[r2SCAN+rVV10 shifted to the HSE06 gap] C10H9Cl2N3Zn (P-1): refractive index for 589 nm light polarised at an angle of 23° to the a-axis = 1.61, index of refraction at 34° to the b-axis for a wavelength of 589 nm = 1.94, refractive index (589 nm, 45° from c) = 2.15